Computed values

compound	space group	system	functional	result
GaInCu2S4	I-42m, tetragonal	-	DFT-PBEsol	bulk elastic modulus 82 GPa
PtCoTi6	I4/mmm, tetragonal	(001) plane strained biaxially by +2%	DFT-HSE06	atomic volume 15.8 Å³ per atom